titanium aluminum carbide 312 (P63/mmc, hexagonal) | DFT (PBEsol) | ΔHf -0.8 eV/atom
CuAu-I GaAlAs2 | PW91 | ΔHf -0.4 eV/atom
MnFe2Ni9 (P4/mmm, tetragonal) | DFT (PBEsol) | ΔHf -0.1 eV/atom
Sr5Sb3O12 (P-1, triclinic) | MACE-MPA-0 (machine-learned potential) | ΔHf -2.4 eV/atom
In2Ga2SeTe3 (Fmm2, orthorhombic) | SevenNet-l3i5 (machine-learned potential) | ΔHf -0.4 eV/atom
VHfCN (R3m, rhombohedral) | DFT (PBE) (remark: doubtful: it includes the strain energy of another functional's geometry) | ΔHf -1.1 eV/atom
Tl3SbTe3 (R3m, rhombohedral) | DFT (r2SCAN) (remark: doubtful: it includes the strain energy of another functional's geometry) | ΔHf -0.2 eV/atom
SrCdSnH2 (P3m1, trigonal) | vdW-DF-cx | ΔHf -0.4 eV/atom
LiAsSe2 (Cm, monoclinic) | DFT (PBE) (remark: doubtful: it includes the strain energy of another functional's geometry) | ΔHf -0.5 eV/atom
RuNiGe4 (R-3m, rhombohedral) | PET-OMat-S (machine-learned potential) | ΔHf -0.1 eV/atom
LuTeVO6 (P-31c, trigonal) | PBE+U | ΔHf -2.5 eV/atom
TlAlPAs (P3m1, trigonal) | PBE+D3(BJ) | ΔHf -0.1 eV/atom
Ti3TaSi3Ge (Pm, monoclinic) | DFT (r2SCAN) (remark: doubtful: it includes the strain energy of another functional's geometry) | ΔHf -0.7 eV/atom
ScInGa2S6 (P-3m1, trigonal) | revTPSS (remark: doubtful: it includes the strain energy of another functional's geometry) | ΔHf -0.8 eV/atom
Al4SeS3 (Pm, monoclinic) | PET-MAD-S 1.6 (machine-learned potential) | ΔHf -0.9 eV/atom
cadmium metastannate (R32, rhombohedral) | MACE-MPA-0 (machine-learned potential) | ΔHf -1.5 eV/atom